Computed values

Formula; Space group; System; Theory; Calculated E_LUMO − E_HOMO [eV]
IrCo3GeSi3; R3; neutral Si antisite on the Ir site (Si(Ir)), 32-atom supercell; LDA; 0.000